Simulation summary

DFT-r2SCAN gives TiAgRbF6 (space group P312, trigonal) a net spin moment of 0.00 Bohr magnetons per atom.
r²SCAN+D4 gives Cd(OH)2 (cadmium hydroxide) (space group P31m, trigonal) a net spin moment of 0.00 Bohr magnetons per atom.
DFT-r2SCAN predicts that TiRhIr (space group Pnma) has a net spin moment of 0.00 Bohr magnetons per atom.
DFT-r2SCAN gives CoCd2BaO5 (space group I4/mcm, tetragonal) a net spin moment of 0.00 Bohr magnetons per atom.
r²SCAN+rVV10 predicts that ZrMg2Br6 (space group P-3m1, trigonal) (remark: the magnetic order is undecided) has a net spin moment of 0.00 Bohr magnetons per atom.
r²SCAN+rVV10 gives OsCrBr8 (space group C2, monoclinic) a net spin moment of 0.00 Bohr magnetons per atom.
r²SCAN+rVV10 gives Lu2Li3Cl9 (space group P1, triclinic) a net spin moment of 0.00 Bohr magnetons per atom.
DFT-PBEsol gives Si6C8N3F15 (space group P3, trigonal) a net spin moment of 0.00 Bohr magnetons per atom.
DFT-r2SCAN gives Cs2NaCrF5 (space group P4/mmm) a net spin moment of 0.00 Bohr magnetons per atom.
DFT-r2SCAN gives LiBiO2 (space group Ibam) a net spin moment of 0.00 Bohr magnetons per atom.
DFT-r2SCAN gives Li2RbBO3 (space group R32, rhombohedral) a net spin moment of 0.00 Bohr magnetons per atom.
r²SCAN+U predicts that quadruple perovskite Mn7NaO12 (space group Im-3, cubic) has a net spin moment of 1.30 Bohr magnetons per atom.
DFT-r2SCAN gives Ac2BaSi2O8 (space group R-3, rhombohedral) a net spin moment of 0.00 Bohr magnetons per atom.
r²SCAN+rVV10 gives ReOCl3 (rhenium oxytrichloride) (space group C2/m, monoclinic) a net spin moment of 0.00 Bohr magnetons per atom.
r²SCAN+rVV10 gives PdRb2S6 (space group C2/m, monoclinic) a net spin moment of 0.00 Bohr magnetons per atom.
DFT-r2SCAN predicts that Sr2CoO3F (space group P-1) has a net spin moment of 0.00 Bohr magnetons per atom.